DFT results

Q: What does ωB97M-V/SMD//B3LYP-D4 with no outer waters give for the neutral complex [Cu(CH3S)(H2O)2] in water (distorted T-shaped, singlet, ligand bound by 1 thiol S; ligand, in any protonation state: methanethiolate)?
A: The Wiberg bond order from Cu to the ligand's thiol S is 0.45, the smallest WBI between Cu and a coordinated water molecule is 0.05 and the highest WBI among the Cu–H2O bonds is 0.14.